Calculated properties

formula; space group; case; method; remark; result; measured
ZnCu2Zr; Fm-3m; -; WC; -; "electronic density of states near the Fermi level (within about 0.2 eV) 0.328 states/eV per atom; mean Fermi velocity ⟨vF⟩ 5.564 10⁵ m/s"; -
YAsO; Imm2; (100) surface plane, film thickness 9.8 Å; LDA; doubtful: the cell's symmetry or starting geometry may have kept it from a lower structure; electronic density of states near the Fermi level (within about 0.2 eV) 0.372 states/eV per atom; -
Sn6AuNi; R-3; -; r²SCAN; -; electronic density of states near the Fermi level (within about 0.2 eV) 0.387 states/eV per atom; -
Re2CoO8; P-3m1; 2D sheet, N = 2 layers; LDA; -; "electronic density of states near the Fermi level (within about 0.2 eV) 0.483 states/eV per atom; spin polarisation near the Fermi level -100 %; highest spin moment of any atom 2.493 Bohr magnetons"; -
Al3Ru5Ti2; P2/m; (110) surface plane, film thickness 11.1 Å; r²SCAN; -; electronic density of states near the Fermi level (within about 0.2 eV) 0.531 states/eV per atom; -
AlY4Se2; Cmcm; (110) surface plane, film thickness 7.6 Å; r²SCAN+SOC; -; electronic density of states near the Fermi level (within about 0.2 eV) 0.701 states/eV per atom; -
AuNbTi; P4/nmm; (100) surface plane, film thickness 8.3 Å; r²SCAN+SOC; -; electronic density of states near the Fermi level (within about 0.2 eV) 0.870 states/eV per atom; -
RuNb4Ta5; P4/mmm; -; MS0; -; electronic density of states near the Fermi level (within about 0.2 eV) 1.038 states/eV per atom; -
Y2C; P-3m1; (11-20) surface plane, film thickness 3.5 Å; PBEsol; doubtful; electronic density of states near the Fermi level (within about 0.2 eV) 1.143 states/eV per atom; -
In3AgAu2YCa2; Amm2; -; r²SCAN+SOC; doubtful; electronic density of states near the Fermi level (within about 0.2 eV) 0.480 states/eV per atom; -
TaNb2Mo3; Amm2; (110) surface, 7.8 Å film; optB88-vdW; -; electronic density of states near the Fermi level (within about 0.2 eV) 0.890 states/eV per atom; -
Mg2RhAu; Fm-3m; (110) surface, 8.9 Å film; MS1; -; electronic density of states near the Fermi level (within about 0.2 eV) 0.424 states/eV per atom; -
Ni2PdPt2Fe5; Pmmm; (110) surface plane, film thickness 4.3 Å; HSE06; doubtful: the cells may be in different spin or electronic states, so their differences needn't come from the stated change; "electronic density of states near the Fermi level (within about 0.2 eV) 0.321 states/eV per atom; spin polarisation near the Fermi level -23.92 %; highest spin moment of any atom 3.470 Bohr magnetons"; -
CrWO4; Cmmm; (010) surface plane, film thickness 6.7 Å; PBEsol; not the ground state; "electronic density of states near the Fermi level (within about 0.2 eV) 0.445 states/eV per atom; spin polarisation near the Fermi level 37.96 %; highest spin moment of any atom 2.644 Bohr magnetons"; -
Sc5Si3; I4/mcm; (101) surface plane, film thickness 7.1 Å; r²SCAN; -; electronic density of states near the Fermi level (within about 0.2 eV) 0.966 states/eV per atom; -
PdSrSb; I4_1md; (100) surface plane, film thickness 9.0 Å; TASK; -; electronic density of states near the Fermi level (within about 0.2 eV) 0.555 states/eV per atom; -
Ru3CoAl4; I4/mmm; (100) surface, 6.2 Å film; vdW-DF-cx; -; "electronic density of states near the Fermi level (within about 0.2 eV) 0.911 states/eV per atom; spin polarisation near the Fermi level -20.42 %; highest spin moment of any atom 0.990 Bohr magnetons"; -
Au2Zr3Hf; P4mm; -; r²SCAN+rVV10+SOC; -; electronic density of states near the Fermi level (within about 0.2 eV) 0.403 states/eV per atom; -
Cu3Zr; P6_3/mmc; -; GAM; -; electronic density of states near the Fermi level (within about 0.2 eV) 0.789 states/eV per atom; -
UAs2; P4/nmm; -; PBEsol; -; "electronic density of states near the Fermi level (within about 0.2 eV) 1.735 states/eV per atom; spin polarisation near the Fermi level 74.63 %; highest spin moment of any atom 1.217 Bohr magnetons"; ordered moment = 1.6 μB (tetragonal, for U, neutron diffraction)
Ga4Ir2Sc; R-3m; (0001) surface plane, film thickness 20.7 Å; r²SCAN; -; electronic density of states near the Fermi level (within about 0.2 eV) 0.465 states/eV per atom; -
Ag2CaSr; P4/mmm; -; PBEsol; -; "electronic density of states near the Fermi level (within about 0.2 eV) 0.761 states/eV per atom; mean Fermi velocity ⟨vF⟩ 4.876 10⁵ m/s; Hill-averaged shear modulus GH 18.14 GPa; Young's modulus (Voigt–Reuss–Hill average) 46.84 GPa; second-order elastic constant C11 56.22 GPa; second-order elastic constant C12 26.21 GPa"; -
CuNiSr2; R3m; (11-20) surface plane, film thickness 6.2 Å; WC; -; electronic density of states near the Fermi level (within about 0.2 eV) 0.813 states/eV per atom; -
D022 NbAl3; I4/mmm; (100) surface, 5.7 Å film; HSE06; -; electronic density of states near the Fermi level (within about 0.2 eV) 0.336 states/eV per atom; -